crystal  system  functional  remark  net Mo GPC at 200 °C [atoms/nm²]
thermal ALD of Mo on Mo(321) from Mo(CH2CHCH2)Cp(CO)2, then O2, then H2  doses: 10 Pa for 2 s then 100 Pa for 10 s then 100 Pa for 10 s, with 5 s purges  a mean-field microkinetic model on rev-vdW-DF2 (worse than guessing on published processes)  this model missed its lab check; every site acts as a step edge in the model; the precursor already loosens a ligand as it lands; the model has no sink for the precursor's carbon, so any that stays limits growth; saturation is unsure, as dense layers rebuild the surface; self-limited growth, with solid MoO2 favoured  2.6